Calculated properties

1. bare α-quartz SiO2(0001), closed by siloxane bridges, band of the Si-O stretch of O bonded to Hf and Si (mixed with the motion of the slab's own bonds; one mode per cell) at the reacting site after the step HfCl4 → HfCl3* + Cl*, cell area 1.4 nm²: rev-vdW-DF2 (remark: the product may have lower forms) average bond length for the stretching mode 1.619 angstrom